First-principles data

Crystal & Case & Functional & Remark & Result \\
\hline
P–Rh pair (neutral atoms, isolated) & pair energy minus the sum of the isolated-atom energies, lowest state found & scalar-relativistic PBE0 & not checked against measurements & E$_{int}$ at R = 1.1 Å 58.54 eV; E$_{int}$ at R = 1.2 Å 34.63 eV; E$_{int}$ at R = 1.3 Å 19.87 eV; E$_{int}$ at R = 1.4 Å 10.46 eV; E$_{int}$ at R = 1.5 Å 4.603 eV; E$_{int}$ at R = 1.6 Å 1.025 eV \\
RuCl2(CO)2(ads) → RuCl(CO)2(ads) + Cl(ads) on the Ru(0001) surface & - & rev-vdW-DF2 & this method puts whole depositions too far uphill & ΔE$_{rxn}$ (species adsorbed separately) -0.01 eV \\